According to DD-PBE0 on HSE06 geometries, interstitial Zr in monoclinic ZrO2 (charge -1, spin 1/2, about C1 symmetry, nucleus: Zr with 6 O at 2.13 to 2.48 Å and 2 Zr at 2.63 to 2.67 Å, part of the defect, 2.67 Å from the atom with the most spin) (remark: hardly checked against measurements for such a metal; the orbital term is left out, and may be large; the isotropic part lacks core polarization) has an axial hyperfine parameter b of ⁹¹Zr (defined by A∥ = a + 2b) of -27.5 MHz.
At the HSE level, La replacing Hf in ordered Hf0.5Zr0.5O2 [No. 7] (polar orthorhombic phase, Hf and Zr in alternate (001) planes, charge 0, spin 1/2, about C1 symmetry, nucleus: Zr with 7 O at 2.05 to 2.23 Å, 3.18 Å from the atom with the most spin) (remark: a lower, rearranged state exists; the defect's images may have set the spin's place; the isotropic part lacks core polarization) shows an axial hyperfine parameter b of ⁹¹Zr (defined by A∥ = a + 2b) of -0.33 MHz.
At the PBEsol on HSE06 geometries level, a missing Si atom in ZrSiO4 [No. 141] (charge -1, spin 1/2, about C1 symmetry, nucleus: Zr with 8 O at 1.95 to 2.37 Å, 4.3 Å from the atom with the most spin) (remark: the state is in doubt; the isotropic part lacks core polarization) shows an axial hyperfine parameter b of ⁹¹Zr (defined by A∥ = a + 2b) of -0.88 MHz.
According to r2SCAN on HSE06 geometries, Zr replacing Al in α-Al2O3 (charge 0, spin 1/2, about C1 symmetry, nucleus: Zr with 6 O at 1.99 to 2.19 Å, part of the defect and with the most spin) (remark: hardly checked against measurements for such a metal; the orbital term is left out, and may be large; the isotropic part lacks core polarization; in a test radical the isotropic part was over 25% off the all-electron value) has an axial hyperfine parameter b of ⁹¹Zr (defined by A∥ = a + 2b) of 25.7 MHz.